First-principles data

DFT-HSE06 gives a Fe_Mg center in rock-salt magnesium monoxide (net spin 4 μB at charge +2 and 5 μB at charge +1) (remark: such energies were too low in their lab check) a vertical emission energy if radiative (electron capture at charge +2) of 4.82 eV and a vertical photoionization energy (hole release from charge +2) of 1.72 eV.

r2SCAN+rVV10 predicts that O/Au(111) with 10.3 O atoms nm⁻² adsorbed on the originally clean surface (0.87 nm² cell) (remark: a rebuilt layer, which a real surface needn't reach) has a mean Bader charge (added O bonded to 3 Au) of -0.84 e and a mean O-Au bond length (added O bonded to 3 Au) of 2.052 Å.

HSE06 on r2SCAN geometries predicts that an O atom (bonded to 1 Ga and 2 Zn at 1.81 to 2.04 Å) in non-crystalline Ga-Zn oxide of metal composition Ga:Zn = 2:1 (defect-free, quenched sample 7) (remark: such values missed their lab check; a learned potential made the glass; the sign means little, as η is near 1) has a quadrupole coupling C_Q of ¹⁷O of 3.49 MHz.

r2SCAN+rVV10 gives a Si DB backed by three Si atoms near the Si(001)/HfO2 interface (0.7 Å into the Si from interface 2, the lower (001) face of Si against HfO2, total charge 0, reaction: Si• + H2S → Si-SH + H) (remark: one path at one site in one model; a route with other bond changes is lower; the released atom ends up bonded, not free; the reactants have a lower arrangement; not checked against measurements) a forward barrier of 0.20 eV.

RPBE//rev-vdW-DF2 predicts that CH3O on Hf/N-terminated HfN(100) (remark: the same calculation in rev-vdW-DF2 missed its lab check) has a formation energy (against CH4(g), H2O(g) and H2(g)) of -0.25 eV.

HSE06 on r2SCAN geometries gives scandium-doped R3m InGaZnO4 with a dopant concentration of 1.4×10²¹ cm⁻³ (11.1% of the zinc sites) (crystal with Ga and Zn in separate layers, periodic array of neutral dopants, at the undoped r2SCAN lattice, no spin-orbit coupling) (remark: this method missed its lab check) an optical effective mass along c (undoped host with as many electrons in rigid bands) of 0.534 m_e and an optical effective mass perpendicular to c (undoped host with as many electrons in rigid bands) of 0.424 m_e.

r2SCAN ΔSCF on r2SCAN+rVV10 geometries gives a surface C atom (bonded to 3 H, and to S of the adsorbate; 1.0 Å below the adsorbate-free surface's top heavy atom) beside reacted SF4 (split into CH3F3S (with CH3 from the slab, with no bond to the surface) and F (on Si)) on (101) surface of α-cristobalite SiO2 bearing 2.4 trimethylsiloxy and 2.4 OH groups per square nanometer (coverage 0.61 per nm²) (remark: its lab check passed, but had no case like this; one of several forms of this termination; other products may be lower) a core-level C 1s binding energy (from the vacuum level of the adsorbate-free surface, calibrated to one measured line) of 290.44 eV.

DFT-r2SCAN gives an In atom (bonded to 6 O; 3.69 Å from the defect) at two interstitial H from a split H2 (charge 0; as one H on metal and a hydroxyl; the metals nearest to either H are Zn at 1.7 Å, Zn at 1.8 Å, Zn at 2.2 Å, In at 2.6 Å and In at 2.8 Å) in amorphous In-Ga-Zn oxide (In:Ga:Zn = 2:1:3) (remark: such values missed their lab check, which had only other elements; a learned potential made the glass; the sign means little, as η is near 1) a quadrupole coupling C_Q of ¹¹⁵In of 92 MHz and a field-gradient asymmetry η of 0.90.